DFT results

tetragonal RhIrCu₄ (space group P4/mmm) by r²SCAN → e-ph resistivity at 300 K (I ∥ ab) 10.86 μΩ·cm, c-axis electron-phonon resistivity at 300 K 27.20 μΩ·cm, electron-phonon coupling constant λ 0.311, electron MFP at 300 K 6.474 nm
Zr4N (space group Cmmm) by r²SCAN → ΔHf -0.80 eV atom⁻¹
trigonal KNaAsH (space group P3m1), lattice fixed to that of KNaPH by r²SCAN → lowest optical phonon frequency at Γ (imaginary shown as negative) 66.43 1/cm, mean electronic dielectric constant ε∞ 4.606, long-wavelength index of refraction (isotropic average) 2.146
monoclinic CdSn₂I₆ (space group C2/m), under uniaxial strain of -1% in the [100] direction by rVV10 → strain energy Es 0.215 meV/atom, uniaxial stress (tension positive) -0.158 GPa